First-principles data

r2SCAN run on Mn2Ag2AlS6 (#12), (010) surface plane, film thickness 5.1 Å finished: electronic density of states near the Fermi level (within about 0.2 eV) = 0.236 states/eV per atom, spin polarization around the Fermi energy = 99.93 %, largest local spin magnetic moment μ_spin = 3.469 μ_B
SevenNet-l3i5 (machine-learned potential) run on ordered WGe0.5Si1.5 (#71) finished: B_0 = 220 GPa
PET-OMat-S (machine-learned potential) run on CdIn4P4Se (#160) finished: Hill-averaged shear modulus G_H = 27.34 GPa, Young's modulus E in the Hill approximation = 70.39 GPa, elastic stiffness constant C11 = 97.72 GPa, elastic stiffness constant C12 = 36.45 GPa, elastic stiffness constant C13 = 30.61 GPa, elastic stiffness constant C33 = 106.2 GPa
r2SCAN run on stannite Cu2ZnGeTe4, tantalum at the germanium position (Ta_Ge), sublattice concentration 1/4 finished: a-axis length = 6.057 Å, length of lattice vector c = 11.97 Å, average nearest-neighbor distance at the 4-coordinate dopant site = 2.657 Å, change in average atomic volume = 0.824 %
r2SCAN run on Sr2CaSnTe4 (#10), bismuth at the tin position (Bi_Sn), sublattice concentration 1/4 finished: theoretical widest gap in the density of states around E_F = 1.699 eV, theoretical E_gap (HOMO-LUMO) = 0.000 eV
HSE03 run on Ti2TaMo3 (#156), neutral titanium-on-tantalum antisite defect (Ti_Ta), 36-atom supercell finished: electronic density of states near the Fermi level (within about 0.4 eV) = 0.849 states/eV per atom
PBEsol run on LiBaBiI6 (#149) finished: elastic stiffness constant C44 = 8.19 GPa, ω_max(Γ) of the simulation cell = 220.1 cm^-1, Poisson's ratio (Voigt–Reuss–Hill average) = 0.354, longitudinal sound velocity v_l (polycrystalline) = 2.284 km/s, transverse sound velocity v_t of the polycrystalline aggregate = 1.087 km/s, θ_D^el = 104.8 K
BEEF-vdW run on ordered In0.5Al0.5Te (#160), (11-20) surface plane, film thickness 4.1 Å finished: valence band maximum below the vacuum level = 5.5 eV
mTASK run on tetragonal AgTaO3, (100) surface plane, film thickness 11.0 Å finished: electron affinity χ = 2.2 eV
PBEsol+DMFT run on MnPdNi4 (P4mm) finished: highest long-lived on-site d-electron moment in the paramagnetic (PM) phase = 3.692 μ_B, largest instantaneous d-shell magnetic moment = 3.822 μ_B
HSEsol run on SnSSe (#12), two-dimensional crystal, 1 ML finished: theoretical direct gap E_g,dir = 1.742 eV
r2SCAN run on kutnohorite CaMnC2O6, iron at the manganese position (Fe_Mn), sublattice concentration 1/4 finished: net μ_spin per cell = 19 μ_B, largest local spin magnetic moment μ_spin = 4.568 μ_B